Simulation summary

Q: What does ωB97M-V//ωB97X-D3(BJ) give for an intermediate complex in the ligand exchange TiCl4 + Al(C2H5)3 → Ti(C2H5)Cl3 + Al(C2H5)2Cl in the gas phase (2S+1 = 1, both reactant-side and product-side bonds present) (remark: not checked against measurements)?
A: The ΔH_298 with respect to the isolated reactants is -47.1 kJ mol⁻¹.

Task: estimate the PBEsol ΔSCF on r2SCAN+rVV10 geometries result for an N atom (in C4H12N2Sn, which has no bond to the surface; bonded to 2 C and Sn; one of 2 alike) of reacted Sn(NMe2)4 (split into C7H21N3Sn (with CH3 from the slab, with no bond to the surface) and C2H6N (on Si)) on CH3-terminated α-cristobalite SiO2(101) (4.9 Si-CH3/nm²) (adsorbed at an areal density of 0.61/nm²) (remark: not checked against measurements; other products may be lower).
Answer: N 1s BE shift vs. N bonded to 2 C and Sn in Sn(NMe2)4(g) -1.38 eV

Task: estimate the r2SCAN on r2SCAN+rVV10 geometries result for the reaction Ge-S + H2O → Ge-OH + H-S of one molecule with one Ge-S bond in amorphous phase of GeS2 (attack on Ge bonded to 4 S, cleaving one typical 2.26 Å bond to S that bridges 2 Ge at 82°) (remark: barely checked against measurements; a learned potential made the glass; probably about 0.2 eV too low, to judge by coupled cluster on molecules).
Answer: TS energy (relative to the isolated molecule and bare glass) 0.96 eV and ΔE‡ relative to the molecule's lowest minimum beside the bond 0.83 eV

Q: What does r²SCAN give for Mg-doped polar orthorhombic ZrO2 (Pca2₁) with Mg on 3.12% of cation sites and charge-compensating vacancies on 1.56% of O sites (coherent with the (111) plane of the polar phase at 0% biaxial strain, in its own most stable orientation, one SQS supercell (Zr31MgO63)) (remark: not checked against measurements)?
A: The calculated VBM–CBM gap (counting any defect levels) is 4.06 eV.

Q: What does r2SCAN with HSE06 band edges + a polaron self-interaction correction give for Mg replacing Al in AlN (remark: may be too deep; the host's gap may be too narrow; this method missed its lab check)?
A: The charge-state transition level (1-/0) referenced to the VBM is 1.07 eV and the charge-state transition level (1-/0) under the CBM is 4.52 eV.
In experiments on AlN (P63mc), the defect level above the valence band is 630 meV (for Mg, acceptor activation energy). In experiments on AlN (wurtzite, P63mc), the defect level above the valence band is 0.51 eV (for Mg, acceptor).

Task: estimate the PBEsol on rescaled r2SCAN geometries result for a free-standing 0.43 nm thick (0001) film of hexagonal Os (P63/mmc, no. 194) (thickness of 2 atomic planes) (remark: not checked against measurements).
Answer: per-atom excess energy E_exc vs. bulk (0 K) 1.292 eV atom⁻¹ and surface excess energy based on nominal area at 0 K 3.20 J/m2

Task: estimate the B2GP-PLYP-D3(BJ)//ωB97X-D3(BJ) result for the gas-phase ion-pair formation e⁻ + Ru(EtCp)Me(CO)2 → RuMe(CO)2⁺ + EtCp⁻ + e⁻ (remark: not checked against measurements).
Answer: thermochemical reaction threshold ΔE(0 K) 10.09 eV

Q: What does HSE06 on r2SCAN geometries give for the F-43m phase of InAs with Cd-for-In substitution at 6.25% of the In positions (doping level 1.1×10²¹ cm⁻³) (neutral dopants in a periodic supercell, lattice constants fixed at the undoped r2SCAN+rVV10 values, without SOC) (remark: not checked against measurements)?
A: The depth of the Fermi level below the VBM is 0.281 eV and the CBM position above EF is 0.654 eV.

Q: What does rev-vdW-DF2 give for the reaction AlH3(N(CH3)3)* → AlH2(N(CH3)3)* + H* on Al/Ni-terminated NiAl(110) precovered with 8.5 CO per nm² (slab area 0.94 × 10⁻¹⁴ cm² per cell) (remark: the saddle has no imaginary mode on a rigid slab; the layer rearranges into a higher form than its reference, and a lower one may exist)?
A: The dTS(Al-H), breaking bond is 1.96 Å, the net Bader charge of the adsorbate at the transition state is 0.25 e and the E_ZPE(TS) − E_ZPE(IS) is -0.01 eV.

Task: estimate the HSE06-D3(BJ)//r2SCAN+rVV10 result for the etch step (*N)2(*NH)Si(OH) + HF(g) + HF(g) → (*N)2SiF(OH)···*NH2 + HF(g) (HF adding across the Si-N back bond (to *NH), with a second HF as the proton's relay) on OH/NH-terminated β-Si3N4(0001) (6.0 OH/nm², 6.0 NH/nm²) (simulation box with 1.50 nm² in-plane area) (remark: not checked against measurements; the surface is metastable, as it has a lower form).
Answer: coadsorption energy E_coads of both reactant molecules (negative = bound) -1.09 eV, relative energy of the separated products (separated reactants = 0) 0.49 eV, energy of the separated products relative to the separated reactants for the best site found 0.42 eV, ΔE (separated reactants → adsorbed products) -0.10 eV and desorption energy of the gas-phase product 0.59 eV

Q: What does GGA-PBEsol give for Ti replacing Al in monoclinic CuAl (C2/m, no. 12) (the 4i Al position whose shortest interatomic distance is 2.43 Å, to Cu, lattice parameter β = 125°) (remark: not checked against measurements)?
A: The formation energy relative to the most stable Ti site in the extreme Cu-rich limit, where a native defect has zero formation energy is 0.00 eV, the formation energy relative to the most stable Ti site in the extreme Al-rich limit, where a native defect has zero formation energy is 0.56 eV and the formation energy above that of the most favorable Ti site, for chemical potentials at the middle of their allowed range is 0.10 eV.

Q: What does binary-encounter-Bethe (BEB) theory on Hartree-Fock orbitals with an ωB97M-V threshold give for gaseous GaEt2Cl (name: chlorodiethylgallium) (remark: not checked against measurements)?
A: The maximum total electron ionization cross section σ_max is 17.2 Å² and the electron kinetic energy at the ionisation cross-section peak (E_peak) is 74 eV.